Simulation summary

At the r2SCAN+rVV10 level, CsPd$_{3}$Te$_{2}$ (0001) (R$\bar{3}$m) shows a surface energy per unit area of 0.2 J/m2.

At the DFT-r2SCAN level, ScOF (1 1 1) (Pca2$_{1}$) shows a surface energy per unit area of 1.1 J/m2.

According to r2SCAN+rVV10, K$_{3}$Al$_{2}$As$_{3}$ (1 0 0) (F$\bar{4}$3m) (same facet, different termination) has a surface energy per unit area of 0.4 J/m2.

At the r2SCAN+rVV10 level, Y$_{2}$CuO$_{2}$I$_{3}$ (1 0 2) (P2$_{1}$/m) shows a surface energy per unit area of 0.5 J/m2.